First-principles data

| Formula | Space group | System | Method | Remark | Result |
|---|---|---|---|---|---|
| orthorhombic Pd3Be intermetallic | #63 | (100) single crystal, in-plane transport perpendicular to [001], fully diffuse surface scattering (p = 0) | r2SCAN + a Boltzmann size-effect model | not checked against measurements; its bulk resistivity comes from a calculation that missed its lab check | resistivity at 295 K for a film thickness of 5 nm 22.3 micro-ohm cm; resistivity at 295 K for a film thickness of 10 nm 13.7 micro-ohm cm; resistivity at 295 K for a film thickness of 20 nm 9.38 micro-ohm cm |
| orthorhombic Pd2In intermetallic | #62 | Fuchs–Sondheimer p = 0, no grain-boundary scattering, averaged over orientations | r2SCAN + SOC + a Boltzmann size-effect model | not checked against measurements; its bulk resistivity comes from a calculation that missed its lab check | resistivity at 295 K for a film thickness of 5 nm 29.9 micro-ohm cm; resistivity at 295 K for a film thickness of 10 nm 22.3 micro-ohm cm; resistivity at 295 K for a film thickness of 20 nm 18.2 micro-ohm cm; resistivity at 295 K for a film thickness of 50 nm 15.6 micro-ohm cm |
| orthorhombic TaIr intermetallic | #51 | J ∥ [01-1] on (011), single crystal, Fuchs-Sondheimer-type diffuse surfaces with p = 0 | PBEsol + a Boltzmann size-effect model | not checked against measurements; its bulk resistivity comes from a calculation that missed its lab check; the lattice has imaginary phonons at 295 K in one or more functionals | resistivity at 295 K for a film thickness of 5 nm 37.0 micro-ohm cm; resistivity at 295 K for a film thickness of 10 nm 31.1 micro-ohm cm; resistivity at 295 K for a film thickness of 20 nm 28.2 micro-ohm cm |
| orthorhombic HfAu3 intermetallic | #59 | (110) top surface, in-plane current perpendicular to [001], single crystal, fully diffuse surfaces, setting with a < b | r2SCAN + a Boltzmann size-effect model | not checked against measurements; its bulk resistivity comes from a calculation that missed its lab check | resistivity at 295 K for a film thickness of 5 nm 27.5 micro-ohm cm; resistivity at 295 K for a film thickness of 10 nm 22.3 micro-ohm cm; resistivity at 295 K for a film thickness of 20 nm 19.6 micro-ohm cm |